Calculated properties

compound, case, method, "shortest Mn–P separation, defect charge +2 [angstrom]", "shortest Mn–P separation, defect charge +1 [angstrom]"
ZB InP, point defect Mn_i, r²SCAN+rVV10, 2.50, 2.42